{"compound": "Y₄AsTe₃", "space_group": "I4/mmm, No. 139", "system": "(100) facet, 6.0 Å thick", "method": "r²SCAN+SOC", "work function [eV]": 3.17}